Computed values

## Y6AsP4Bi (space group C2/m)
DFT-r2SCAN results
D_calc: 5.302 g/cm^3
mean NN distance: 2.828 Å
lattice parameter a: 7.129 Å
lattice parameter b: 12.34 Å
unit-cell parameter c: 7.119 Å
cell angle beta (conventional cell): 109.8 deg

## Rb3KThSe4 (space group P1)
DFT-HSE06 results
D_calc: 3.896 g/cm^3
mean NN distance: 3.088 Å
lattice parameter a: 8.371 Å
lattice parameter b: 9.131 Å
unit-cell parameter c: 10.25 Å
mean bond length at the K site for 4-fold coordination: 3.283 Å

## MgZnIn2As2Se2 (space group Pm)
DFT-HSE06 results
D_calc: 4.857 g/cm^3
mean NN distance: 2.548 Å
mean bond length at the Zn site for 4-fold coordination: 2.535 Å
mean bond length at the Mg site for 4-fold coordination: 2.601 Å

## Mg4CdGeS4Te2 (space group Cm)
DFT-r2SCAN results
D_calc: 4.320 g/cm^3
mean NN distance: 2.625 Å
lattice parameter a: 20.58 Å
lattice parameter b: 3.894 Å
unit-cell parameter c: 6.746 Å
cell angle beta (conventional cell): 108.8 deg